Simulation summary

Si2CO2 in I-4m2, no. 119, two-dimensional (2D) nanosheet, 2L
functional: LDA
conduction band minimum below the vacuum level: 4.92 eV